First-principles data

With r2SCAN meta-GGA, we obtain for osmium incorporated on the molybdenum sublattice in hexagonal molybdenum monocarbide (P6̄m2, hexagonal) a net Bader charge of osmium of 0.66 e, a magnetic moment on the Os atom of 0 μ_B, a defect relaxation volume of -1.3 Å3, a minimum Os-C distance of 2.17 angstrom and a minimum Os-Mo distance of 2.82 angstrom.

With r2SCAN meta-GGA, we obtain for osmium incorporated on the iridium sublattice in tetragonal iridium(IV) oxide (P4₂/mnm, tetragonal) a net Bader charge of osmium of 2.16 e, a magnetic moment on the Os atom of 0 μ_B, a defect relaxation volume of 0.2 Å3 and a minimum Os-O distance of 1.92 angstrom.

Calculations on osmium diffusion via vacancies in cubic rhodium aluminide (Pm3̄m, cubic) (substitutional on the Rh site, paired with V_Rh) with r2SCAN meta-GGA yield a Bader charge on Os in the most stable configuration of -2.98 e, an Os magnetic moment in the lowest-energy configuration of 0 μ_B, a relaxation volume in the lowest-energy state of -4.0 Å3, a closest Os-Al contact in the lowest-energy structure of 2.56 angstrom and a closest Os-Rh contact in the lowest-energy structure of 2.99 angstrom.